DFT results

Within RPBE, the Al3Ga3As4Sb2 (010) surface (Cm) (18.8 Å film) (remark: doubtful: it includes the strain energy of another functional's geometry) is found to have a γ_surf of 0.55 J m-2.

ordered Ga0.8Al0.2P0.2As0.8 (Imm2) was studied in vdW-DF, where its computed VBM–CBM gap equals 1.10 eV.

A Ga atom occupying a Si lattice site (GaSi) in ordered Ge0.5Si0.5S2 (I-4) (1 in 5) was studied in DFT-PBE, where its substitutional energy equals 1.45 eV.

Within PET-OMAD-S (machine-learned potential), Ag2PdSn (Pmmn) is found to have a formation energy per atom of -0.22 eV atom⁻¹.

Within DFT (LDA), neutral B on the N site (BN) in BN (I-4m2) (under -2% of biaxial strain in the (001) plane, 32-atom cell, N-rich) (remark: doubtful: it includes the strain energy of another functional's geometry) is found to have a defect formation energy of 11.64 eV.

An atomically thin sheet of In3Ga3Se4Te2 (Cm) (2 layers) was studied in PBE+D3(BJ), where its CBM effective mass equals 0.14 m_e.

When Fe (α) is measured, the work function is 4.5 eV (polycrystal, from Richardson plot, thermionic emission). Within DFT-PBEsol, the (0001) surface of hcp Fe (P63/mmc) (7.6 Å film) (remark: doubtful) is found to have a work function of 4.71 eV.

ordered Zn0.75Cd0.25Te0.5Se0.5 (Cmm2) was studied in HSE06@PBE, where its computed VBM–CBM gap equals 1.55 eV.